Task: estimate the MACE-MPA-0 (machine-learned potential) result for CaPd4P2 [P42/mnm].
Answer: elastic stiffness constant C$_{44}$ 39.40 GPa, Poisson's ratio ν$_{H}$ in the Hill approximation 0.368, polycrystalline longitudinal elastic wave velocity v$_{l}$ 4.587 km s⁻¹, shear sound speed (polycrystalline) 2.099 km s⁻¹ and Debye characteristic temperature from elastic data 278.4 K

Task: estimate the optPBE-vdW result for Pd substituting for Au (site 1 of 3) in PtAu3 [Pmm2] (1 in 24).
Answer: density of states N(E) averaged over approximately E$_{F}$ ± 0.4 eV 0.490 states/eV per atom

Q: What does HSE06 hybrid DFT give for $\mathrm{V_{In}}^{×}$ (site 2 of 2) in In$_{2}$MgGeO$_{6}$ [No. 146] (40-atom host supercell, chemical potentials taken from the elemental phases) (remark: doubtful: it includes the strain energy of another functional's geometry)?
A: The E$_{f}$ is 9.3 eV.

Task: estimate the r2SCAN+rVV10 result for Sc$_{2}$CF$_{2}$ [No. 164].
Answer: m$_{e}$* 0.65 m₀

Q: What does r2SCAN meta-GGA give for the (010) surface of In2GaAl2As5 [Imm2] (8.3 Å film)?
A: The E$_{vac}$ − E$_{CBM}$ is 4.0 eV.

Task: estimate the r2SCAN meta-GGA result for the (1 0 1) face of RuK$_{2}$Cl$_{4}$Br$_{2}$ [No. 139] (11.4 Å thick film).
Answer: magnetization M 0.2 μB/atom

Experiment gives bulk PbCl2 (orthorhombic, Pnma) a band gap of 4.88 eV (298 K).
Q: What does HSE06 hybrid DFT give for the (110) surface of cotunnite (PbCl2) [Pnma] (5.4 Å film)?
A: The calculated direct band gap is 4.767 eV.

Q: What does DFT (PBEsol) give for $\mathrm{V_{In}}^{×}$ in PdAu$_{3}$Cu$_{2}$In$_{3}$ intermetallic [No. 189] (27-atom supercell)?
A: The density of states N(E) averaged over approximately E$_{F}$ ± 0.4 eV is 0.325 states/eV per atom.

Task: estimate the HSE06 hybrid DFT result for K2PbSn2Se4 [C2/m].
Answer: average distance between Sn and its 3 nearest neighbours 2.730 Å

Q: What does r2SCAN meta-GGA give for Al$_{2}$Ag$_{2}$SSe$_{3}$ [No. 5]?
A: The calculated direct band gap is 1.960 eV.

Q: What does r2SCAN meta-GGA give for the (1 0 0) face of SrMnNiAs$_{2}$ (strontium manganese nickel arsenide) [No. 119] (8.0 Å thick film)?
A: The magnetization M is 0.6 μB/atom.

Task: estimate the HISS result for the (0 1 0) face of CuZn$_{3}$Ga intermetallic [No. 63] (23.0 Å thick film).
Answer: density of states N(E) averaged over approximately E$_{F}$ ± 0.2 eV 0.210 states/eV per atom

Q: What does DFT-LDA give for the (1 1 0) face of Ag$_{2}$SnTe$_{3}$ (silver tin telluride) [No. 36] (6.7 Å thick film)?
A: The valence band maximum below the vacuum level is 5.2 eV.

Q: What does DFT-LDA give for $\mathrm{N_{i}}^{×}$ in Y$_{2}$RhGa$_{6}$ intermetallic [No. 147] (27-atom host supercell, chemical potentials taken from the elemental phases) (remark: doubtful: it includes the strain energy of another functional's geometry)?
A: The E$_{f}$ is -0.3 eV.

Task: estimate the rVV10 result for $\mathrm{Sb_{Zn}}$ (site 1 of 2) in Sn$_{3}$ZnO$_{4}$ (tin zinc oxide) [No. 38] (substituted fraction x = 1/4).
Answer: substitution energy 0.5 eV

Q: What does PBEsol+DMFT give for CrCu$_{8}$ intermetallic [No. 139]?
A: The largest persistent d-electron local moment in the paramagnet is 4.084 μ_B and the max. d-shell μ$_{inst}$ is 4.202 μ_B.